First-principles data

At the DFT-PBEsol level, V_Cu[0] (site 2 of 2) in Au12Cu3Zn (#123) (32-atom host supercell) shows a density of electronic states g(E) within roughly 0.4 eV on either side of the Fermi level of 0.287 states/eV per atom.
At the DFT (r2SCAN) level, Pb_In (site 2 of 2) in Mg5In4Ga (#123) (1/16 substitution) (remark: doubtful) shows a density of electronic states g(E) within roughly 0.4 eV on either side of the Fermi level of 0.342 states/eV per atom.
At the r²SCAN+rVV10 level, BaSrHg4 (#216) shows a density of electronic states g(E) within roughly 0.4 eV on either side of the Fermi level of 0.664 states/eV per atom.
According to DFT-PBEsol, Ta_Hf (site 1 of 2) in Hf2TiVO8 (#47) (1/6 substitution) has a density of electronic states g(E) within roughly 0.4 eV on either side of the Fermi level of 0.332 states/eV per atom, an electron spin polarization in an energy window around EF of 77.39 %, a net spin magnetisation per cell of 3.99 μB and a largest local spin magnetic moment μ_spin of 1.060 μB.
According to DFT (LDA), Ga substituting for Al in Sc6Al2CO (Fm-3m) (1 in 8) has a density of electronic states g(E) within roughly 0.4 eV on either side of the Fermi level of 0.461 states/eV per atom.
According to DFT-PBEsol, MoCo5Pt6 (#71) has a density of electronic states g(E) within roughly 0.4 eV on either side of the Fermi level of 1.138 states/eV per atom, an electron spin polarization in an energy window around EF of -52.95 %, a GH of 133.2 GPa, an E_Hill of 341.0 GPa, a largest local spin magnetic moment μ_spin of 1.887 μB and a Poisson's ratio (Voigt–Reuss–Hill average) of 0.280.
According to mTASK, Nb_Pt[0] in Nb4Pt (#69) (35-atom host supercell) has a density of electronic states g(E) within roughly 0.4 eV on either side of the Fermi level of 0.884 states/eV per atom.
At the r²SCAN-L level, Ti2Pd2Ni2InAl (#115) shows a density of electronic states g(E) within roughly 0.4 eV on either side of the Fermi level of 0.770 states/eV per atom.